Computed values

HSE06 run on Ca3Ba2Rb2H12 in R-3 finished: calculated least direct gap = 4.07 eV, calculated band gap with spin-orbit coupling = 3.97 eV
HSE06+TS run on Ge2As2Te5 in P-3m1, scheme: MBD-FI, parts: layers finished: exfoliation energy in HSE06+TS = 15.0 meV/Å²
HSE06 run on Lu2O2Te in I4/mmm finished: calculated band gap = 1.24 eV
r2SCAN+rVV10 with the RPA's correction run on AlInSb2 in P-4m2, V_Al× finished: energy of a vacancy of Al with the RPA's correction = 3.41 eV
r2SCAN run on ZnPt2Co in P4/mmm finished: density = 15.37 g/cm³, energy above competing phases = 37 meV/atom, cohesive energy = 4.74 eV/atom, states at Fermi level = 0.38 per eV per atom
r2SCAN run on IrPd5Te4 in C2 finished: energy of formation = -0.32 eV per atom
r2SCAN run on W4Hf9Se in P63/mmc finished: shear modulus = 64 GPa, Young's modulus = 167 GPa
HSE06 run on kesterite copper zinc silicon sulfide in I-4 finished: calculated least direct gap = 2.98 eV, density = 3.95 g/cm³, energy above competing phases = -26 meV/atom [lab value: Cu2ZnSiS4 (orthorhombic wurtz-stannite, Pmn21): density = 3.97 g/cm³ (calculated from X-ray cell); Cu2ZnSiS4 (wurtz-stannite, Pmn21): smallest direct gap = 3.39 eV (single crystal, E perpendicular to c, extrapolated to 0 K, piezoreflectance)]